{"formula": "Al3Ga3P5As", "sg": "P1", "xc": "SCAN+rVV10", "remark": "doubtful: it includes the strain energy of another functional's geometry", "ΔE_mix vs. C2 Ga₆P₅As and C2 Al₆P₅As [meV atom⁻¹]": 3.889}
{"formula": "Mg5InY8Ga2", "sg": "I4mm", "case": "far pair", "xc": "DFT (r2SCAN)", "mean density of states in a window of roughly ±0.4 eV centred on E_F [states/eV per atom]": 0.735, "E_int of the pair (< 0 for attraction) [eV]": 0.091}
{"formula": "Mg₂AgAuIn₂Te₆", "sg": "P1, no. 1", "xc": "DFT (r2SCAN)", "effective mass of electrons [m_0]": 0.09}
{"formula": "ZrMnGe₂(101) surface", "sg": "P4/nmm, no. 129", "case": "d_slab = 10.4 Å", "xc": "HISS", "work function φ [eV]": 4.79}
{"formula": "TaSn₂S₄Se₂", "sg": "P-3m1, no. 164", "case": "Pb at the Sn position, on 1 of 8 sublattice sites", "xc": "HSE06+D3(BJ)", "mean density of states in a window of roughly ±0.4 eV centred on E_F [states/eV per atom]": 0.206}
{"formula": "Heusler NbCo₂Al", "case": "Ir at the Co position, on 1 of 16 sublattice sites", "xc": "HSEsol", "mean density of states in a window of roughly ±0.4 eV centred on E_F [states/eV per atom]": 0.161, "spin polarization near the Fermi level [%]": 73.23, "net spin magnetic moment per cell [μ_B]": 16, "largest on-site spin moment [μ_B]": 1.455}
{"formula": "SiC", "sg": "P3m1", "case": "Ni substituting for Si (site 5 of 5), 1 in 35", "xc": "MACE-MPA-0 (machine-learned potential)", "substitutional energy [eV]": 3.02}
{"formula": "AgCu₉", "sg": "Cmmm, no. 65", "xc": "DFT (PBEsol)", "bulk modulus [GPa]": 161}
{"formula": "Pt₅Sn", "sg": "Cmmm, no. 65", "case": "neutral vacancy on the Sn sublattice, 36-atom supercell", "xc": "r²SCAN+SOC", "mean density of states in a window of roughly ±0.4 eV centred on E_F [states/eV per atom]": 0.789}
{"formula": "T′-lanthanum cuprate", "sg": "I4/mmm, no. 139", "case": "Te at the Cu position, on 1 of 5 sublattice sites", "xc": "DFT (PBEsol)", "substitutional energy [eV]": -0.03}
{"formula": "Ga4TeSe2S", "sg": "Pm", "xc": "r²SCAN+D3(BJ)", "remark": "doubtful", "density [g/cm³]": 4.861}
{"formula": "NiCu", "sg": "C2/m", "case": "(001) surface, 4.2 Å film", "xc": "DFT (PBEsol)", "work function φ [eV]": 4.70}